First-principles data

amorphous InGaZnO4 of low density (5.53 g/cm³), Zn atom (neighbours O at 1.86, 1.92, 2.08 and 2.09 Å; nearest metal Zn at 2.89 Å; 2.42 Å from the defect) at interstitial H (charge +1; as a hydroxyl; nearest metals Zn at 2.4 Å, Zn at 2.4 Å, Zn at 2.4 Å, Ga at 2.4 Å and In at 2.7 Å)
functional: LAK ΔSCF on r2SCAN geometries
remark: not checked against measurements; a learned potential made the glass; without the cell's charged background, about 0.2 eV higher per unit of positive charge
XPS chemical shift ΔEb of the Zn 2p level relative to its mean in the defect-free film: 0.27 eV